Computed values

formula	space group	system	theory	result
ruthenium(III) iodide (RuI3)	P-31m	Co-for-Ru substitution (Co_{Ru}), substituted fraction x = 1/6	r2SCAN+rVV10	density of states within about 0.4 eV of the Fermi level 0.682 states/eV per atom; spin polarisation near the Fermi level -56.81 %; net spin moment of the cell 4.986 μB; largest spin moment on one atom 0.656 μB
Mg2YPd5	I4/mmm	Zn-for-Mg substitution (Zn_{Mg}), substituted fraction x = 1/8	GGA-PBEsol	density of states within about 0.4 eV of the Fermi level 0.335 states/eV per atom